Calculated properties

formula	space group	case	method	work function Φ [eV]
MnFeCo6(001) surface	Amm2	outermost layer MnCo3, subsurface FeCo3	r²SCAN	4.81
Ru2AlSn	Fm-3m	(111) surface, ending in half a plane of Sn over Ru	r²SCAN	4.46